First-principles data

Within DFT-r2SCAN, CaGa2O4 in Fd-3m is found to have a magnetization M of 0.00 μB per atom.

LiBeP in P4/nmm was studied in DFT-r2SCAN, where its magnetization M equals 0.00 μB per atom.

GeV2S7 in P1 was studied in r2SCAN+rVV10 (remark: the magnetic order is undecided), where its magnetization M equals 0.18 μB per atom.

Within r2SCAN+rVV10, Li3Nd3Sb4 in R3m (spin polarisation off) is found to have an average volume per atom of 27.6 Å3/atom.

CaLaAlHfO6 in P21 was studied in DFT-r2SCAN, where its ΔE_f equals -3.62 eV atom⁻¹.

Sc2Mn5 in Cm was studied in DFT-r2SCAN, where its ΔE_f equals -0.01 eV atom⁻¹.

As measured, BCN (hexagonal) has a density of 2.237 g/cm³ (powder, X-ray density, sample 2 of 3, X-ray diffraction). BCN in R-3m was studied in DFT-r2SCAN, where its density equals 2.12 g/cm3, its signed distance to the hull of all other phases (positive above) equals 4 meV per atom and its D(E_F) equals 0.00 per eV per atom.

Within DFT-r2SCAN, BaGa2MoS6 in P1 is found to have a density of 3.57 g/cm3, a signed distance to the hull of all other phases (positive above) of 66 meV per atom and a cohesive energy (E_coh) of 4.32 eV atom⁻¹.

W2Mo2Fe3 in P6/mmm was studied in PBEsol+DMFT at 600 K with a fixed double counting, paramagnetic, where its E_g (DMFT, paramagnetic) equals 0.0 eV, its correlation-induced mass enhancement calculated with DMFT equals 1.90, its Sommerfeld coefficient γ per formula unit from DMFT equals 55.5 mJ/(mol K²), its max. local √⟨m_z²⟩ (DMFT) equals 1.95 μ_B and its largest dynamically screened local magnetic moment along a single axis in the paramagnetic phase (DMFT) equals 0.73 μ_B.

Within r2SCAN+U, InGaV2O6 in C2/m is found to have a computed direct band gap of 0.56 eV.

Within DFT (LDA), NaPtBi in P63/mmc is found to have a ΔE_f of -0.32 eV atom⁻¹.

Within DFT-r2SCAN, Y2Mn3Ni in P63/mmc is found to have a G of 37 GPa and a Young's modulus of elasticity of 93 GPa.

Ni7B in P4/mbm was studied in DFT-r2SCAN (remark: the magnetic order is undecided), where its largest atom-resolved magnetic moment equals 0.82 μ_B, its μ_0M equals 0.53 T, its Fermi-level spin polarization magnitude equals 60 % and its ferromagnetic stabilization energy relative to the lowest competing magnetic order equals 0.0 meV per magnetic atom.

SiB2O5 in P3121 was studied in r2SCAN+rVV10, where its magnetization M equals 0.00 μB per atom.

Within r2SCAN+rVV10, the (20-1) surface of HgZn2In4Se9 in C2 is found to have a specific surface energy of 0.46 J m-2.

Within DFT-r2SCAN, Lu3CuO5 in Pnma is found to have an average volume per atom of 14.2 Å3/atom.

Within DFT-PBEsol, BaNiSi2O6 in I4/mmm is found to have a magnetization M of 0.00 μB per atom.

Within r2SCAN+U, TaMo2O6 in P-421m (remark: the magnetic order is undecided) is found to have a magnetization M of 0.00 μB per atom.

Within DFT-r2SCAN, LaSc2Ge3 in C2/c is found to have a computed band gap E_g of 0.00 eV.

The (100) surface of GaTcO4 in I41md was studied in DFT-r2SCAN, where its specific surface energy equals 0.88 J m-2.

HfFeCo2 in P4/mmm was studied in DFT-r2SCAN, where its largest atom-resolved magnetic moment equals 3.19 μ_B, its μ_0M equals 1.18 T, its Fermi-level spin polarization magnitude equals 8 % and its ferromagnetic stabilization energy relative to the lowest competing magnetic order equals 98 meV per magnetic atom.

CrCu11 in P2/c was studied in DFT-r2SCAN, where its G equals 54 GPa and its Young's modulus of elasticity equals 144 GPa.

Within DFT-r2SCAN, Mn4GeSe2 in I4/mmm is found to have a largest atom-resolved magnetic moment of 4.03 μ_B, a μ_0M of 0.00 T and a ferromagnetic stabilization energy relative to the lowest competing magnetic order of -367 meV per magnetic atom.

Within DFT-r2SCAN, Ba3N10 in C2/m is found to have a density of 3.97 g/cm3, a cohesive energy (E_coh) of 4.61 eV atom⁻¹ and a D(E_F) of 0.412 per eV per atom.